Calculated properties

Within r2SCAN+rVV10, a CuGaS2(101) (I-42d)/ZnO(11-20) (P6_3mc) stack is found to have an interfacial work of separation of 0.887 J/m², a minimum distance across the interface d_min of 1.91 angstrom and an interface dipole barrier of 0.510 eV.
Within r2SCAN+rVV10 with HSE06 band edges, Bi2In4S9(100) (P2_1/m) on ZnS(110) (F-43m) is found to have a VBO (film − the substrate) of -1.25 eV and a CBO (film − the substrate) of -2.35 eV.
a LiGa(110) (Fd-3m)/ZnSnSb2(110) (I-42d) stack was studied in r2SCAN+rVV10 (remark: this method failed a lab check: work of separation), where its interfacial work of separation equals 1.49 J/m².
Within a dielectric-dependent hybrid+SOC, the junction between β-AlGa0.5In0.5O3 and β-Ga1.75In0.25O3, coherently strained to (010)-oriented β-Ga1.75In0.25O3 is found to have a CBO (second layer − the first layer) of -0.312 eV, a calculated band gap of the first layer of 5.09 eV and a calculated band gap of the second layer of 4.75 eV.
a BaTiO3(100) (Amm2)/SrTiO3(100) (Pm-3m) stack was studied in r2SCAN+rVV10, where its interfacial work of separation equals 3.04 J/m² and its minimum distance across the interface d_min equals 1.89 angstrom.
Within r2SCAN+rVV10 with HSE06 band edges, Ge(110) (Fd-3m) on LaOF(100) (P4/nmm), lattice match 3 is found to have a VBO (film − the substrate) of 3.87 eV and a CBO (film − the substrate) of -1.85 eV.
Within r2SCAN+rVV10, a Zn(0001) (P6_3/mmc)/KErS2(0001) (R-3m) stack, lattice match 2 is found to have a minimum distance across the interface d_min of 3.38 angstrom and an interface dipole barrier of 2.21 eV.
Within r²SCAN, a-ZrO2 covered by Cu3Hf (remark: a learned potential made the glass; this method failed a lab check: effective work function on HfO₂) is found to have an EWF of 3.86 eV.
a WTe2(001) (Pmn2_1)/Ag(110) (Fm-3m) stack, lattice match 2 was studied in r2SCAN+rVV10, where its interfacial work of separation equals 0.866 J/m², its minimum distance across the interface d_min equals 2.76 angstrom and its work function difference (film minus the substrate) equals 0.296 eV.
a HfSiO4(101) (I4_1/amd)/Ca3V2O8(11-2) (C2/m) stack was studied in r2SCAN+rVV10, where its interfacial work of separation equals 1.69 J/m², its minimum distance across the interface d_min equals 2.09 angstrom and its interface dipole barrier equals -0.908 eV.
KNO3(11-20) (R3m) on MoTe2(0001) (P6_3/mmc) was studied in r2SCAN+rVV10 with HSE06 band edges, where its VBO (film − the substrate) equals -2.72 eV and its CBO (film − the substrate) equals 1.12 eV.
a PbTiO3(100) (P4mm)/BeSe(110) (F-43m) stack was studied in r2SCAN+rVV10, where its interfacial work of separation equals 0.605 J/m², its minimum distance across the interface d_min equals 1.51 angstrom and its interface dipole barrier equals -1.47 eV.
Within r²SCAN, a-HfO2 covered by Bi3Cu (remark: a learned potential made the glass) is found to have a work function of the metal surface exposed by separating the interface of 4.08 eV and a rigid work of separation of 0.210 J/m².
Within r2SCAN+rVV10 with HSE06 band edges, ML TiS3 supported on TiN(100) (remark: this method failed a lab check: a barrier's change between two contacts, against spectra) is found to have an electron injection barrier of 0.0632 eV and a hole injection barrier of 1.05 eV.
Ru2LaGe2 (#139) was studied in r²SCAN, where its B0 equals 124 GPa.
Fm-3m Pt(111) on R-3c Ga2O3(0001) was studied in r2SCAN+rVV10 (remark: this method failed a lab check: work of separation), where its interfacial work of separation equals 1.58 J/m².
a ThN(111) (Fm-3m)/GaN(110) (F-43m) stack was studied in r2SCAN+rVV10, where its minimum distance across the interface d_min equals 2.31 angstrom and its interface dipole barrier equals -0.778 eV.
the Au(111) (Fm-3m)/Ba3As2O8(0001) (R-3m) contact was studied in r2SCAN+rVV10 with HSE06 band edges (remark: this method failed a lab check: a barrier's change between two metals on one substrate), where its electron injection barrier equals 4.21 eV and its hole injection barrier equals 2.06 eV.
the junction between β-Al1.25In0.25Ga0.5O3 and β-AlGa0.75In0.25O3, coherently strained to (001)-oriented β-Al0.75Ga1.25O3 was studied in a dielectric-dependent hybrid+SOC (remark: this method failed a lab check: barrier for holes), where its VBO (first layer − the second layer) equals -0.0770 eV.
Within r2SCAN+rVV10, a Cu(100) (Fm-3m)/CaSnO3(010) (Pnma) stack (remark: this method failed a lab check: work of separation) is found to have an interfacial work of separation of 1.78 J/m².
Within r2SCAN+rVV10, a MoO2(010) (P2_1/c)/CaHI(001) (P4/nmm) stack (remark: this method failed a lab check: work of separation) is found to have an interfacial work of separation of 0.177 J/m².
a Pt(110) (Fm-3m)/Si3Ge(112) (P-4m2) [diamond structure (110)] stack was studied in r2SCAN+rVV10 (remark: this method failed a lab check: work of separation), where its interfacial work of separation equals 4.82 J/m².
Within r2SCAN+rVV10 with HSE06 band edges, P42/nmc HfO2(001) on Cmcm Sr3Sn2O7(100) is found to have a VBO (film − the substrate) of -0.819 eV and a CBO (film − the substrate) of 1.36 eV.
R-3m Ba3Nb2O8(0001) on Fm-3m ThO2(111) was studied in r2SCAN+rVV10 with HSE06 band edges, where its VBO (film − the substrate) equals -0.646 eV and its CBO (film − the substrate) equals -0.487 eV.